{"formula": "isolated slab with 3 metal-atom layers built from bulk P42/nmc HfO2 in the (101) orientation", "case": "indexed on a 3.6 × 3.6 × 5.2 Å cell, with 4 H2O taken up on each face per 45 Å² cell", "xc": "r²SCAN+rVV10", "remark": "not checked against measurements; it may have no barrier to the lower form; only metastable", "energy above the lowest structure found for this film [meV per cation]": 53}
{"formula": "slab model of the monoclinic ZrO2 (111) surface (P21/c, free-standing, 2 cation layers)", "case": "with 4 × (O replaced by 2 F) on each face per 49 Å² cell", "xc": "r²SCAN+rVV10", "remark": "not checked against measurements; it may have no barrier to the lower form; only metastable", "energy above the lowest structure found for this film [meV per cation]": 39}
{"formula": "a free-standing (101) film of 8 cation layers cut from non-polar orthorhombic (Pbcn) Hf0.5Zr0.5O2", "case": "indexed on a 4.9 × 5.7 × 5.2 Å cell, Hf and Zr in alternate planes, bare", "xc": "r²SCAN+rVV10", "remark": "not checked against measurements; it may have no barrier to the lower form; only metastable", "energy above the lowest structure found for this film [meV per cation]": 63, "magnitude of the difference between its faces' vacuum levels [eV]": 0.06}